First-principles data

Crystal  Symmetry  System  Functional  Remark  Smallest-magnitude principal value of the ¹⁷O hyperfine tensor [MHz]  Principal component of A(¹⁷O) with the second-largest magnitude [MHz]  ¹⁷O A-tensor eigenvalue of largest magnitude [MHz]  Core-polarization contribution to the ¹⁷O isotropic hyperfine coupling constant [MHz]
baddeleyite-type hafnium(IV) oxide  -  point defect Taᵢ, charge -2, spin 1/2, about C1 symmetry, nucleus: O with 4 Hf at 2.15 to 2.27 Å and 1 Ta at 2.22 Å, 2.22 Å from the atom with the most spin  HSE06  this charge is never the stable one  -3.49  -4.55  -10.6  0.82
zinc monoxide  -  point defect As_Zn, charge +2, spin 1/2, about C3v symmetry, nucleus: O with 1 As at 1.86 Å and 3 Zn at 2.09 to 2.14 Å, 1.86 Å from the atom with the most spin, mean of 3 alike  HSE06  this charge is never the stable one  -141  -141  -225  20.3
rutile TiO2  P42/mnm  Fe on Ti's site, charge +2, spin 2, about Cs symmetry, nucleus: O with 1 Fe at 1.90 Å and 2 Ti at 1.95 to 2.00 Å, 1.9 Å from the atom with the most spin, mean of 2 alike  HSE06  -  -2.59  3.92  -8.98  1.47
hafnium zirconate  Pc, No. 7  point defect Ti_Hf, polar orthorhombic phase, Hf and Zr in alternate (001) planes, charge -1, spin 1/2, about C1 symmetry, nucleus: O with 1 Ti at 2.06 Å, 1 Zr at 2.09 Å and 1 Hf at 2.11 Å, 2.06 Å from the atom with the most spin  HSE06  -  -0.35  5.41  6.45  0.23
indium gallium zinc oxide  P2/m, No. 10  Va_Zn–Hf_In complex, Ga and Zn ordered in rows, charge 0, spin 1/2, on the In site with 6 O at a mean 2.19 Å, about C1 symmetry, nucleus: O with 1 Hf at 2.00 Å and 2 In at 2.11 Å, 3.06 Å from the atom with the most spin  HSE06  this charge is never the stable one  -2.27  -2.36  -14.8  3.23
hexagonal lanthanum sesquioxide  P3̄m1, No. 164  point defect C_La, charge +3, spin 1, about C1 symmetry, nucleus: O with 1 C at 1.28 Å and 3 La at 2.67 to 3.18 Å, 3.13 Å from the atom with the most spin  HSE06  a lower, rearranged state exists; not fully relaxed  -3.14  -5.89  -14.7  3.62
α-quartz silicon(IV) oxide  P3₂21, No. 154  Mg_Si–F_O complex, charge 0, spin 1/2, about C1 symmetry, nucleus: O with 1 Si at 1.67 Å and 1 Mg at 1.99 Å, with the most spin  HSE06  HSE06, which gave the structure, may spread the hole too far  83.5  84.5  -296  106
beta-gallium sesquioxide  -  point defect Va_Ga, charge -1, spin 1, on the Ga site with 4 O at a mean 1.84 Å, about C2h symmetry, nucleus: O with 4 Ga at 1.88 to 2.10 Å, 2.74 Å from the atom with the most spin, mean of 4 alike  HSE06  -  0.15  0.17  -6.99  1.85
disilicon dinitride oxide  Cmc2₁, No. 36  Va_Si–F_O complex, charge -1, spin 1, about C1 symmetry, nucleus: O with 2 Si at 1.62 to 1.63 Å, 5.27 Å from the atom with the most spin  HSE06  -  -0.61  -0.71  -4.15  0.77
tetragonal strontium titanium trioxide  I4/mcm, No. 140  point defect Cu_Ti, charge -2, spin 1/2, about C1 symmetry, nucleus: O with 1 Ti at 1.80 Å, 1 Cu at 2.07 Å and 4 Sr at 2.60 to 2.87 Å, 2.07 Å from the atom with the most spin  HSE06  some of the distortion may be the host's own  -16.8  -16.9  -31.3  3.34
monoclinic ZrO2  P21/c  C on O's site, charge +3, spin 1/2, on the O site with 3 Zr at a mean 2.09 Å, about C1 symmetry, nucleus: O with 1 C at 1.38 Å and 2 Zr at 2.21 to 2.23 Å, 1.38 Å from the atom with the most spin  HSE06  -  6.35  8.01  -49.0  14.4
alpha-aluminum(III) oxide  -  N_O–C_Al complex, charge -1, spin 1/2, about C1 symmetry, nucleus: O with 1 C at 1.44 Å and 3 Al at 1.95 to 2.12 Å, 1.44 Å from the atom with the most spin  HSE06  this charge is never the stable one  -3.36  -6.27  -35.8  5.57